At the B3LYP-D4/C-PCM level, the third transition state of the Si-O cleavage reaction in the aqueous etching of SiO2 by H3PO4 (modeled with the Si(OSiH3)F2-OSiH3 cluster) (3 further explicit waters, etchant at 1 mol/L, associative path; at this point: Si-O breaks) shows an internuclear distance of the scissile Si–O bond to the leaving group of 2.257 Å and a magnitude of the imaginary frequency ν‡ of 120 cm^-1.